Computed values

rev-vdW-DF2 gives the neutral point defect V_In in Ba5InPt2 in Fmmm, #69 (32-atom cell, from the pure elements) (remark: doubtful: it includes the strain energy of another functional's geometry) an energy of formation of 1.38 eV.
DFT-PBEsol gives the neutral point defect Se_Ag in Ag4Se5Sn in I4/m, #87 (40-atom cell, from the pure elements) an energy of formation of 0.21 eV.
mBEEF predicts that the neutral point defect V_Se in PbSe (lead selenide) in P-3m1, #164 (36-atom cell, Pb-rich) (remark: doubtful: it includes the strain energy of another functional's geometry) has an energy of formation of 0.72 eV.
DFT-r2SCAN gives the neutral point defect C_i in CHfSZr in P-6m2, #187 (32-atom cell, from the pure elements) an energy of formation of 2.96 eV.
r²SCAN+SOC predicts that the neutral point defect V_Sc in Mg3Rh2Sc3 in P-62m, #189 (24-atom cell, from the pure elements) (remark: doubtful: it includes the strain energy of another functional's geometry) has an energy of formation of 2.91 eV.
PET-OMat-S (machine-learned potential) gives the neutral point defect Au_Zn in Au6CaZn6 in P6/mmm, #191 (39-atom cell, from the pure elements) an energy of formation of 0.13 eV.
DFT-r2SCAN gives the neutral point defect Ag_Co (next to 5 Ag, 2 Co and 5 Cu) in Ag3Co2Cu2 in Cm, #8 (35-atom cell, from the pure elements) (remark: doubtful: it includes the strain energy of another functional's geometry) an energy of formation of -0.08 eV.
N12 gives the neutral point defect V_S (site 4 of 4) in B2CaS4 in Cc, #9 (42-atom cell, from the pure elements) (remark: doubtful: it includes the strain energy of another functional's geometry) an energy of formation of 1.32 eV.
r²SCAN+SOC predicts that a neutral Sr vacancy in Sr3Ir4Sn4 in I-42m (33-atom cell, from the pure elements) (remark: doubtful: it includes the strain energy of another functional's geometry) has an energy of formation of 2.46 eV.
r²SCAN+SOC predicts that the neutral point defect V_Cu in CuPtZr4 in P4/mmm, #123 (24-atom cell, from the pure elements) (remark: doubtful: it includes the strain energy of another functional's geometry) has an energy of formation of 1.19 eV.
r²SCAN+rVV10 gives the neutral point defect V_W (next to 6 Nb and 2 W) in Nb3W5 in Im-3m, #229 (32-atom cell, Nb-rich) (remark: doubtful: it includes the strain energy of another functional's geometry) an energy of formation of 3.56 eV.
rVV10 predicts that a neutral V-on-Hf antisite in HfVS4 in P-3m1 (36-atom cell, from the pure elements) has an energy of formation of 2.29 eV.